{"compound": "MgHg5SeTe5", "space_group": "P3m1", "system": "-0.75% uniaxial strain along [1-100]", "method": "LAK", "energy relative to the unstrained cell [meV/atom]": 0.207, "uniaxial stress, positive in tension [GPa]": -0.250}
{"compound": "Y2CrMoCSi2", "space_group": "Cm", "method": "PET-OMat-S (machine-learned potential)", "energy of formation [eV per atom]": -0.60}
{"compound": "Cr13CoIr2", "space_group": "P4/mmm", "system": "on the lattice of Fe13CoIr2", "method": "PBEsol", "remark": "doubtful", "transverse speed of sound in a polycrystal [km/s]": 3.594, "elastic Debye temperature [K]": 527.2}
{"compound": "orthorhombic TaNb2VN4", "space_group": "Pmm2, no. 25", "system": "at 6 GPa", "method": "r2SCAN", "volume [Å³ per atom]": 10.1}
{"compound": "orthorhombic ScHfNO2", "space_group": "I212121, no. 24", "method": "LDA", "theoretical band gap [eV]": 2.09}
{"compound": "triclinic PdPt3Si4", "space_group": "P-1, no. 2", "system": "-3% uniaxial strain along [100]", "method": "HISS+SOC", "theoretical band gap [eV]": 0.00}
{"compound": "cubic CoCu3", "space_group": "Pm-3m, no. 221", "method": "EAM (force field)", "volume [Å³ per atom]": 11.6}
{"compound": "rhombohedral In3GaGe4O14", "space_group": "R-3m, no. 166", "method": "MACE-MPA-0 (machine-learned potential)", "elastic constant C44 [GPa]": 106.0, "Poisson's ratio (Hill average)": 0.336, "longitudinal speed of sound in a polycrystal [km/s]": 6.462, "transverse speed of sound in a polycrystal [km/s]": 3.213, "elastic Debye temperature [K]": 487.3}
{"compound": "tetragonal HgMg6Te7", "space_group": "I-4m2, no. 119", "method": "r2SCAN", "theoretical smallest direct gap [eV]": 1.874}
{"compound": "trigonal Hf6PbAs2", "space_group": "P3, no. 143", "method": "HSE06", "theoretical band gap [eV]": 0.00}
{"compound": "trigonal TaPt2S2Se4", "space_group": "P3m1, no. 156", "method": "TASK", "density of states within about 0.2 eV of the Fermi level [states/eV per atom]": 0.233}
{"compound": "BeSiSb2", "space_group": "Amm2", "method": "r2SCAN", "bulk modulus [GPa]": 60}
{"compound": "NbW5Mo", "space_group": "Fmm2", "method": "PBEsol", "bulk modulus [GPa]": 295}
{"compound": "tetragonal MnCo3Fe2Ni2", "space_group": "P-4m2, no. 115", "method": "PBEsol", "remark": "not the ground state", "shear modulus (Hill average) [GPa]": 121.6, "Young's modulus (Hill average) [GPa]": 319.5, "elastic constant C11 [GPa]": 377.9, "elastic constant C12 [GPa]": 241.1, "elastic constant C13 [GPa]": 238.1, "elastic constant C33 [GPa]": 384.0}
{"compound": "cubic NbNi4Co", "space_group": "F-43m, no. 216", "method": "PET-OMat-S (machine-learned potential)", "bulk modulus [GPa]": 210}
{"compound": "monoclinic Rh3Ni4", "space_group": "C2/m, no. 12", "method": "PET-OMat-S (machine-learned potential)", "bulk modulus [GPa]": 198}